DFT results

beta-FeB in Pnma, neutral B interstitial, 32-atom cell, Fe-rich by MACE-MPA-0 (machine-learned potential) -> formation energy 3.34 eV
Al3InO6 in R3 by LDA -> computed band gap 3.40 eV
ZrSiC2 in P3m1, (11-20) face, 6.6 Å film by PBE0@PBE -> ionization energy 4.58 eV
pyrite-type copper disulfide, (001) face, 11.5 Å film by PET-OMat-S (machine-learned potential) -> surface energy 0.15 J/m²
GeSb2Se2Te2 in R3m, neutral Sb vacancy (site 2 of 2), 28-atom cell, from the pure elements by rev-vdW-DF2 -> formation energy 1.30 eV
AlGa3As3Sb in Pmm2 by r2SCAN -> mean distance from Ga to its 4 nearest neighbours 2.517 Å
WSTe in R3m by HSE06@PBE -> computed band gap 1.01 eV
intermetallic NiCu5 in Cmmm, (010) face, 10.6 Å film by PBEsol -> surface energy 1.84 J/m²